Computed values

Si dangling bond (backed by two Si and one O) with added F near the interface of HfO2/nitrided SiO2 on Si(001), depth 0.4 Å in the Si, lower (001) face against SiO2, interface 4 by r2SCAN meta-GGA (remark: one site in one model; shallow levels aren't counted; a lower structure may be missing) => q for all EF within the Si band gap 0.00 e
silicon dangling bond with three oxygen neighbors close to the interface of nitrided SiO2 with Si(001), distance from interface 1 into the amorphous SiO2: 5.9 Å by TASK (remark: one site in one model; shallow levels aren't counted) => q for all EF within the Si band gap 0.00 e